We ran HSE06 on Ba2ZnSbBi (Cmc21) and found that its calculated direct gap Eg,dir is 0.546 eV.